Mn3Sn in Pm-3n
functional: r2SCAN
remark: not the ground state
DOS near EF (about ±0.2 eV): 0.591 states/eV per atom
spin polarization ratio near the Fermi energy: -67.08 %
maximum local spin moment: 3.829 μB
total energy with respect to the P63/mmc structure: 28.77 meV/atom
experimental value: Mn3Sn (phase not stated): ordered moment = 3 μB (for Mn, approximate, non-collinear 120 degree order)